SiMe4 adsorbed on bare Pt(111), coverage 0.94 per nm², intact by r2SCAN+rVV10 (remark: this method missed its lab check) → adsorption energy (negative if bound) -0.67 eV
the gas-phase reaction Ru(dmpd)2 + Si(NH2)4 → Ru(dmpd)(NH2) + Si(NH2)3(CH(C(CH2)(CH3))2), second reactant: a molecular model of an amino group; surface modeled: silicon nitride; dmpd: 2,4-dimethylpentadienyl by ωB97M-V//ωB97X-D3(BJ) (remark: not checked against measurements) → reaction enthalpy at 298 K 250.5 kJ/mol, Gibbs energy of reaction at 100 °C and 1 bar 222.1 kJ/mol, Gibbs energy of reaction at 200 °C and 1 bar 215.6 kJ/mol, Gibbs energy of reaction at 300 °C and 1 bar 209.4 kJ/mol, Gibbs energy of reaction at 400 °C and 1 bar 203.3 kJ/mol
the reaction N2H4* → 2 NH2* on Mo(110) precovered with 3.6 PF3 per nm², 1.12 nm² cell by r2SCAN+rVV10//rev-vdW-DF2 (remark: the same calculation in rev-vdW-DF2 missed its lab check on clean surfaces' barriers; any barrier to entering the layer is left out) → energy of the transition state relative to the gas-phase reactant -1.93 eV
ScAl (space group Pm-3m), Ir migration by the vacancy mechanism, on Al's site, paired with a vacancy of Al by PBEsol on r2SCAN geometries (remark: not checked against measurements; the whole cell distorts, so it may depend on the cell's size; an upper bound; activation energies built on it missed their lab check) → migration barrier (in all three dimensions) 2.76 eV, top of the highest hop in which the guest moves (above the lowest guest-vacancy pair) 2.57 eV
Si44O66 model of amorphous SiOₓ with x = 1.5, one triplet O2 molecule, deepest energy well in a single cell, centered 2.83 Å from the closest atom of the undisturbed matrix, with a closest O–O contact of 2.88 Å by r2SCAN+rVV10 (remark: not checked against measurements; the glass is a bond-switching model; the search can miss sites where the gas takes an electron or reacts) → solution energy (from the free gas, negative if bound) -0.32 eV, zero-point correction to the solution energy 0.03 eV
a-In-Ga-O (cation ratio In:Ga = 1:2), Ga atom (bonded to 4 O; 3.30 Å from the defect) at an O vacancy holding one H (charge +1; as H on metal; the missing O was bonded to 1 In and 2 Ga; nearest metals Ga at 1.9 Å, In at 2.3 Å, Ga at 2.5 Å, Ga at 2.8 Å and Ga at 3.5 Å) by HSE06 on r2SCAN geometries (remark: such values missed their lab check; a learned potential made the glass) → quadrupole coupling C_Q of ⁷¹Ga 28.4 MHz
Si(100)-(2×1), with one H on each dimer atom, band of the antisymmetric Al-C stretch of CH3 bonded to Al (one mode per cell) at the reacting site after the step Si-H* + AlMe3 → Si-AlMe2* + CH4, 1.2 nm² cell by rev-vdW-DF2 (remark: the product may have lower forms) → mean length of the stretching bonds 1.964 Å
TiBr4 on Si-terminated C54 TiSi2(111) with preadsorbed N(CH3)2 (3.7 nm⁻²), 1.36 nm² surface supercell by RPBE//rev-vdW-DF2 (remark: a rough estimate, and no saddle; the path's top lies elsewhere) → energy to press the molecule through the layer, relative to the gas 2.51 eV